{"compound": "Au5In intermetallic", "space_group": "P4/mmm, #123", "system": "zinc-on-gold substitution (next to 9 Au and 1 In), 1 out of 20", "method": "mBEEF", "density of states within about 0.4 eV of the Fermi energy [states/eV per atom]": 0.330}
{"compound": "tantalum cobalt silicide (TaCoSi)", "space_group": "Pnma, #62", "method": "optB88-vdW", "density of states within about 0.4 eV of the Fermi energy [states/eV per atom]": 0.463}
{"compound": "Sn3Ge7Si2", "space_group": "C2", "system": "neutral Sn vacancy (next to 2 Ge and 2 Sn), 36-atom cell", "method": "vdW-DF3-opt2", "density of states within about 0.4 eV of the Fermi energy [states/eV per atom]": 0.171}
{"compound": "BaAu2Sn intermetallic", "space_group": "R-3m, #166", "method": "HSE12s", "density of states within about 0.4 eV of the Fermi energy [states/eV per atom]": 0.349}
{"compound": "Pt3In7 intermetallic", "space_group": "Im-3m, #229", "system": "tin-on-platinum substitution, 1 out of 12", "method": "rVV10", "density of states within about 0.4 eV of the Fermi energy [states/eV per atom]": 0.272}
{"compound": "rutile-type IrO2", "system": "zirconium-on-iridium substitution, 1 out of 8", "method": "optB88-vdW", "density of states within about 0.4 eV of the Fermi energy [states/eV per atom]": 0.459}
{"compound": "Sc5Ni2Bi intermetallic", "space_group": "I4/mcm, #140", "system": "neutral bismuth vacancy, 32 atoms per supercell", "method": "PBEsol", "density of states within about 0.4 eV of the Fermi energy [states/eV per atom]": 1.181}
{"compound": "RuRhCo intermetallic", "space_group": "I4mm, #107", "system": "neutral ruthenium vacancy, 27 atoms per supercell", "method": "HSE06", "remark": "doubtful: the run may have ended in a false, metastable or unconverged electronic or spin state", "density of states within about 0.4 eV of the Fermi energy [states/eV per atom]": 0.601, "spin polarization around the Fermi energy [%]": 10.60, "total magnetization of the cell [μB]": 32.47, "highest spin moment of any atom [μB]": 2.502}
{"compound": "TaRuCu2Pt2 intermetallic", "space_group": "Imm2, #44", "method": "HSE03", "density of states within about 0.4 eV of the Fermi energy [states/eV per atom]": 0.594}
{"compound": "Ti2ZnN", "space_group": "P63/mmc", "method": "HSE12s", "density of states within about 0.4 eV of the Fermi energy [states/eV per atom]": 0.371}
{"compound": "ZrCuSn intermetallic", "space_group": "P31m, #157", "system": "neutral copper-on-tin antisite (3-fold site), 27 atoms per supercell", "method": "HSE03", "density of states within about 0.4 eV of the Fermi energy [states/eV per atom]": 0.398}
{"compound": "TiNb3 intermetallic", "space_group": "Fm-3m, #225", "method": "PBEsol", "density of states within about 0.4 eV of the Fermi energy [states/eV per atom]": 1.614}
{"compound": "L12 MnPt3", "space_group": "Pm-3m, #221", "system": "iridium-on-platinum substitution, 1 out of 24", "method": "PBEsol", "density of states within about 0.4 eV of the Fermi energy [states/eV per atom]": 0.859, "spin polarization around the Fermi energy [%]": 39.62, "highest spin moment of any atom [μB]": 3.773}
{"compound": "platinum nickel selenide (Pt3NiSe8)", "space_group": "R-3m, #166", "system": "cobalt-on-platinum substitution, 1 out of 12", "method": "PBEsol", "density of states within about 0.4 eV of the Fermi energy [states/eV per atom]": 0.304}
{"compound": "Zr3SSe4Te", "space_group": "P3m1, #156", "system": "neutral tellurium vacancy, 36 atoms per supercell", "method": "r²SCAN", "density of states within about 0.4 eV of the Fermi energy [states/eV per atom]": 0.299}
{"compound": "BaAg3In4 intermetallic", "space_group": "P4/mmm, #123", "method": "HSE06", "density of states within about 0.4 eV of the Fermi energy [states/eV per atom]": 0.394}
{"compound": "Si8CGe7", "space_group": "Pm, #6", "method": "r²SCAN", "density of states within about 0.4 eV of the Fermi energy [states/eV per atom]": 0.058}
{"compound": "PtNiAl3 intermetallic", "space_group": "P3m1, #156", "system": "cobalt-on-platinum substitution (site 2 of 3), 1 out of 12", "method": "HISS", "density of states within about 0.4 eV of the Fermi energy [states/eV per atom]": 0.178}
{"compound": "titanium niobium antimonide (TiNb2Sb)", "space_group": "P4_2/mmc, #131", "system": "neutral titanium-on-niobium antisite, 32 atoms per supercell", "method": "MS0", "density of states within about 0.4 eV of the Fermi energy [states/eV per atom]": 1.047}
{"compound": "TaW4Mo intermetallic", "space_group": "P-3m1, #164", "system": "neutral tantalum-on-tungsten antisite (next to 3 Mo and 5 W), 36 atoms per supercell", "method": "OFR2", "density of states within about 0.4 eV of the Fermi energy [states/eV per atom]": 0.434}
{"compound": "RuPt2Ni2Al5 intermetallic", "space_group": "P4mm, #99", "system": "tin-on-aluminum substitution (site 2 of 5), 20% Sn doping", "method": "PBEsol", "density of states within about 0.4 eV of the Fermi energy [states/eV per atom]": 0.406}
{"compound": "GdAgCu4 intermetallic", "space_group": "F-43m, #216", "system": "gold-on-copper substitution, 1 out of 16", "method": "optPBE-vdW", "density of states within about 0.4 eV of the Fermi energy [states/eV per atom]": 0.525, "spin polarization around the Fermi energy [%]": -16.99, "total magnetization of the cell [μB]": 28.73, "highest spin moment of any atom [μB]": 6.802}
{"compound": "hafnium indium nitride (Hf6InN)", "space_group": "R-3, #148", "method": "r2SCAN+SOC", "density of states within about 0.4 eV of the Fermi energy [states/eV per atom]": 0.716}
{"compound": "rhodium palladium selenide (Rh5PdSe8)", "space_group": "I-4m2, #119", "system": "neutral selenium-on-rhodium antisite (6-fold site), 28 atoms per supercell", "method": "HSE06", "density of states within about 0.4 eV of the Fermi energy [states/eV per atom]": 0.366}
{"compound": "Zr8N3O2", "space_group": "C2/m, #12", "method": "r²SCAN", "density of states within about 0.4 eV of the Fermi energy [states/eV per atom]": 0.478}
{"compound": "Cu2ZnSnSeTe3", "space_group": "Cm, #8", "system": "neutral copper vacancy, 32 atoms per supercell", "method": "r²SCAN", "density of states within about 0.4 eV of the Fermi energy [states/eV per atom]": 0.307}
{"compound": "Ba2Cu4GeSb3", "space_group": "P-4m2, #115", "method": "r2SCAN+SOC", "density of states within about 0.4 eV of the Fermi energy [states/eV per atom]": 0.337}
{"compound": "YMnNi4", "space_group": "F-43m", "method": "r²SCAN", "density of states within about 0.4 eV of the Fermi energy [states/eV per atom]": 0.722, "spin polarization around the Fermi energy [%]": -50.63, "highest spin moment of any atom [μB]": 4.216}
{"compound": "B1 TaC", "system": "cadmium-on-tantalum substitution, 1 out of 27", "method": "PBEsol", "density of states within about 0.4 eV of the Fermi energy [states/eV per atom]": 0.286}
{"compound": "TiCuAl", "space_group": "Amm2", "method": "optPBE-vdW", "density of states within about 0.4 eV of the Fermi energy [states/eV per atom]": 0.812, "spin polarization around the Fermi energy [%]": -5.85, "highest spin moment of any atom [μB]": 0.847}
{"compound": "magnesium cadmium copper silicide (MgCd3Cu6Si2)", "space_group": "P3m1, #156", "method": "TM", "remark": "doubtful", "density of states within about 0.4 eV of the Fermi energy [states/eV per atom]": 0.220}
{"compound": "lanthanum palladium nickel antimonide (La2PdNi4Sb3)", "space_group": "P-4m2, #115", "system": "neutral nickel-on-antimony antisite (4-fold site), 30 atoms per supercell", "method": "TASK", "density of states within about 0.4 eV of the Fermi energy [states/eV per atom]": 0.739}